DFT results

According to r2SCAN+rVV10, for its lowest face, Cs4PtSn9 (I4mm, tetragonal) has a surface formation energy per unit area of 0.14 J m⁻² and an ionisation energy (IE) for this crystal face of 3.57 eV.

At the r2SCAN+rVV10, for its lowest face level, ordered Cs0.5K0.5Se (Pmc21, orthorhombic) shows a surface formation energy per unit area of 0.24 J m⁻².

According to r2SCAN, for its lowest face, NaLiBaGeO4 (I-4, tetragonal) has a surface formation energy per unit area of 0.67 J m⁻² and an ionisation energy (IE) for this crystal face of 4.85 eV.

According to r2SCAN+rVV10, for its lowest face, Cs2Zn5Te6 (P-4m2, tetragonal) has a surface formation energy per unit area of 0.17 J m⁻² and an ionisation energy (IE) for this crystal face of 1.19 eV.

At the r2SCAN, for its lowest face level, SrTb3Sc2Mg2Ge4H3 (P4/nmm, tetragonal) shows a surface formation energy per unit area of 0.33 J m⁻² and a Φ of 1.79 eV.

At the r2SCAN+rVV10, for its lowest face level, B2 RuSi shows a surface formation energy per unit area of 2.01 J m⁻² and a Φ of 5.05 eV.

At the r2SCAN+rVV10, for its lowest face level, NaLiLa7Co4Zn4B4 (I4mm) shows a surface formation energy per unit area of 0.31 J m⁻² and a Φ of 2.66 eV.

According to PBEsol, for its lowest face, TaV2Ge2C2 (P-3m1, trigonal) has a surface formation energy per unit area of 1.10 J m⁻² and a Φ of 5.43 eV.

At the r2SCAN+rVV10, for its lowest face level, ordered Ta5Te2.5Se6.5 (Cm, monoclinic) shows a surface formation energy per unit area of 0.39 J m⁻² and a Φ of 4.86 eV.

According to r2SCAN, for its lowest face, Y5TaN6 (C2/c, monoclinic) has a surface formation energy per unit area of 1.18 J m⁻² and a Φ of 1.59 eV.

According to r2SCAN, for its lowest face, CaWO4 (Pbcn) has a surface formation energy per unit area of 0.45 J m⁻² and an ionisation energy (IE) for this crystal face of 7.72 eV.

According to r2SCAN, for its lowest face, SnTa2O6 (P-1, triclinic) has a surface formation energy per unit area of 0.00 J m⁻² and an ionisation energy (IE) for this crystal face of 6.04 eV.

At the r2SCAN+rVV10, for its lowest face level, ZrCl4 (P21212, orthorhombic) shows a surface formation energy per unit area of 0.11 J m⁻² and an ionisation energy (IE) for this crystal face of 8.10 eV.

At the r2SCAN+rVV10, for its lowest face level, MnHf3Se7 (R-3, rhombohedral) shows a surface formation energy per unit area of 0.13 J m⁻² and an ionisation energy (IE) for this crystal face of 5.93 eV.

At the r2SCAN+rVV10, for its lowest face level, W7Mo4Tc2Pb (Cmcm) shows a surface formation energy per unit area of 0.38 J m⁻² and a Φ of 4.59 eV.

At the r2SCAN+rVV10, for its lowest face level, Ca2PbF6 (P-6) shows a surface formation energy per unit area of 0.67 J m⁻².

At the r2SCAN, for its lowest face level, Y2HfN3 (P-3m1, trigonal) shows a surface formation energy per unit area of 1.30 J m⁻² and a Φ of 1.62 eV.